{"formula": "NiₓMg₁₋ₓWO₄ (x = 0.25)", "sg": "P2/c", "case": "statistically disordered mixed crystal", "xc": "r²SCAN+U", "formation energy [eV per atom]": -2.44}
{"formula": "monoclinic Ti₃Te₄", "sg": "C2/m", "xc": "r²SCAN+rVV10", "formation energy [eV per atom]": -0.88}
{"formula": "MoₓSn₁₋ₓS₂ (x = 0.641)", "sg": "R3m", "case": "statistically disordered mixed crystal", "xc": "r²SCAN+rVV10", "formation energy [eV per atom]": -0.55}
{"formula": "CaₓSr₁₋ₓSnO₃ (x = 0.25)", "sg": "Pnma", "case": "statistically disordered mixed crystal", "xc": "r²SCAN", "formation energy [eV per atom]": -2.48}
{"formula": "Nb₂.₂₅Hf₀.₇₅Si₂", "sg": "P4/mbm", "case": "statistically disordered mixed crystal", "xc": "r²SCAN", "formation energy [eV per atom]": -0.76}
{"formula": "GeₓZn₁₋ₓTe (x = 0.622)", "sg": "R3m", "case": "statistically disordered mixed crystal", "xc": "r²SCAN+rVV10", "remark": "The semilocal gap was 0.06 eV narrower at other k-points than at the end members' valleys, so the gap is too wide by about that", "formation energy [eV per atom]": -0.12}
{"formula": "ZrₓCe₁₋ₓO₂ (x = 0.486)", "sg": "Fm3̄m", "case": "statistically disordered mixed crystal", "xc": "r²SCAN", "formation energy [eV per atom]": -3.67}
{"formula": "HgS₁₋ₓTeₓ (x = 0.762)", "sg": "P3₂21", "case": "statistically disordered mixed crystal", "xc": "r²SCAN+rVV10", "formation energy [eV per atom]": -0.15}
{"formula": "monoclinic ZrVO₄", "sg": "P2/c", "xc": "r²SCAN+U", "formation energy [eV per atom]": -3.15}
{"formula": "CuScₓGa₁₋ₓO₂ (x = 0.233)", "sg": "R3̄m", "case": "statistically disordered mixed crystal", "xc": "r²SCAN", "formation energy [eV per atom]": -1.74}
{"formula": "tetragonal V₂Te", "sg": "P4/nmm", "xc": "r²SCAN+rVV10", "formation energy [eV per atom]": -0.20}
{"formula": "InP0.111As0.889", "sg": "F-43m", "case": "random alloy", "xc": "r²SCAN+rVV10", "formation energy [eV per atom]": -0.36}